First-principles data

- Pb2Sn2CdTe5 (P3m1): DFT-HSE06 (remark: doubtful) conduction-band effective mass 0.19 m_0
- LiCu2VSe3S (Cm): DFT-PBEsol (remark: doubtful) conduction-band effective mass 2.49 m_0
- Rb2Li2SiO4 (C2/m): TASK conduction-band effective mass 0.48 m_0
- YRhH6 (R-3m): DFT-HSE06 conduction-band effective mass 0.50 m_0
- Rb2Li2CaZnSe4 (C222): SCAN+rVV10 conduction-band effective mass 0.32 m_0
- CaMg2Se3 (Immm): TASK (remark: doubtful) conduction-band effective mass 0.42 m_0
- Be2Zn3CdSe3STe2 (P1): DFT-r2SCAN conduction-band effective mass 0.17 m_0
- InAl7As5Sb3 (R3m): DFT-PBEsol conduction-band effective mass 0.08 m_0
- NaAgAl2S4 (I-4): DFT-r2SCAN conduction-band effective mass 0.27 m_0
- Ba2SiS4 (P21/m): AM05 conduction-band effective mass 1.06 m_0
- Ir2As2TeSe (P2_1): DFT (LDA) conduction-band effective mass 0.33 m_0
- KRbLaYS4 (P2/m): DFT-PBEsol (remark: doubtful) conduction-band effective mass 0.59 m_0
- BeCu2Br3Cl (Cm): BEEF-vdW conduction-band effective mass 0.31 m_0
- Li3InAl2Se6 (I-4): DFT-PBEsol conduction-band effective mass 0.28 m_0
- ZnGa2SnN4 (I-4): DFT-r2SCAN conduction-band effective mass 0.12 m_0
- LaCuO2 (Pmma): vdW-DF2 conduction-band effective mass 0.71 m_0
- Na2ThAu2Se4 (C2/m): MGGAC conduction-band effective mass 0.34 m_0
- Sn2Cd3STe4 (R3m): DFT-PBEsol (remark: doubtful: the gap is so narrow that the bands may be inverted) conduction-band effective mass 0.18 m_0
- Ag2Ga2SeTe3 (C2): DFT-PBEsol (remark: doubtful: the gap is so narrow that the bands may be inverted) conduction-band effective mass 0.04 m_0
- AgBC4P3N (R3m): DFT-PBEsol conduction-band effective mass 1.78 m_0
- SrCaMgAsSb (Cmc21): vdW-DF3-opt2 conduction-band effective mass 0.29 m_0
- Pb2Sn2SeS2Te (Cm): HISS (remark: doubtful) conduction-band effective mass 0.17 m_0
- CsRbK2O4 (C2): DFT (LDA) conduction-band effective mass 0.93 m_0
- CsAgS (P-6m2): DFT-r2SCAN conduction-band effective mass 0.15 m_0
- Ca2SiO4 (Fddd): DFT-HSE06 conduction-band effective mass 0.46 m_0
- Na2WO2F4 (C2/m): DFT-r2SCAN (remark: doubtful) conduction-band effective mass 6.25 m_0
- In2SnCl2Br2 (C2/m): r2SCAN+rVV10 conduction-band effective mass 0.51 m_0
- SrCd2F6 (P-31m): GLLB-SC conduction-band effective mass 0.68 m_0
- Li3H3ICl2Br3 (Cm): DFT-PBEsol (remark: doubtful) conduction-band effective mass 0.40 m_0
- Mo2S3Te (Pm): rev-vdW-DF2 conduction-band effective mass 0.69 m_0
- BaPbSSe (R3m): DFT-r2SCAN conduction-band effective mass 0.28 m_0
- Cd3ZnSe4 (Cm): DFT-r2SCAN conduction-band effective mass 0.10 m_0